Calculated properties

compound & case & method & remark & ΔΦ [eV] \\
\hline
bare Cu(111) surface & ordered monolayer of the thiol C11H25NS (R-SH → RS* + ½ H2, R = 11-aminoundecyl), 5.21 molecules per nm², 2 per cell & optB88-vdW on rev-vdW-DF2 geometries & this kind of calculation missed its lab check; without the metal adatoms that real thiolates bind; such changes were mostly too negative; noisy by about 0.05 eV & -1.00 \\